{"formula": "GaN", "case": "Mn incorporated on the Ga sublattice neighboring Sn incorporated on the Ga sublattice, charge +1, spin 2, about C1 symmetry, nucleus: Ga with 4 N at 1.94 to 1.95 Å, 3.12 Å from the atom with the most spin, mean of 2 alike", "xc": "HSE", "e²qQ/h for ⁶⁹Ga [MHz]": 3.72, "η_Q": 0.63, "atomic spin population (Voronoi partitioning) [electrons]": 0.011, "s contribution to the site's PAW-sphere spin magnetisation [electrons]": 0.003, "p-projected spin magnetization within the atom's PAW sphere [electrons]": 0.005, "N_d↑ − N_d↓ in the atom's PAW sphere [electrons]": 0.003}